Calculated properties

Calculations on the reaction Hf(NEtMe)4 → C12H31HfN4* + H* (by C-H scission; Hf(NEtMe)4 = tetrakis(ethylmethylamido)hafnium) at a full inhibitor layer of 3-hexyne (bound by hexyne → C6H9* + ½ H2; 2.7 per nm²) on clean copper (111) surface (1.48 nm² cell) with r²SCAN+rVV10 (remark: an unconfirmed saddle; the inhibitors move aside, over an unknown barrier) yield a Bader charge of the reacting Cu atom at the transition state of 0.04 e, a Bader charge of the reacting C atom at the transition state of 0.54 e and a Bader charge of the reacting H atom at the transition state of -0.25 e.